1. zirconium gold phosphide Zr$_4$AuP in P4/mcc, #124, (101) slab, 8.3-Å-thick slab: DFT (PBE) density of states within about 0.2 eV of the Fermi level 1.039 states/eV per atom
2. nickel germanide NiGe, (100) thin film, thickness of about 8 Å, with substitution of the outermost Ge by Al: r2SCAN meta-GGA density of states within about 0.2 eV of the Fermi level 0.538 states/eV per atom
3. intermetallic Fe$_4$Ni in Fmmm, #69: DFT (PBEsol) density of states within about 0.2 eV of the Fermi level 1.076 states/eV per atom, spin polarisation near the Fermi level 9.80 %, largest spin moment on one atom 2.325 μB
4. HfSe in P-6m2, (11-20) surface, 3.5 Å film: r2SCAN meta-GGA density of states within about 0.2 eV of the Fermi level 1.154 states/eV per atom
5. WGeSi in I4mm, #107, (100) slab, 8.2-Å-thick slab: WC density of states within about 0.2 eV of the Fermi level 0.552 states/eV per atom
6. fcc Cu, (111) slab, 6.2-Å-thick slab: PW91 (remark: doubtful) density of states within about 0.2 eV of the Fermi level 0.351 states/eV per atom
7. Ca$_2$CuO$_2$Cl$_2$ in I4/mmm, #139, (100) slab, 3.8-Å-thick slab: DFT-LDA density of states within about 0.2 eV of the Fermi level 0.200 states/eV per atom
8. lanthanum manganese silicide LaMn$_2$Si$_2$ in I4/mmm, #139, (101) slab, 3.8-Å-thick slab: DFT (PBE) density of states within about 0.2 eV of the Fermi level 0.830 states/eV per atom, spin polarisation near the Fermi level -1.37 %, largest spin moment on one atom 3.016 μB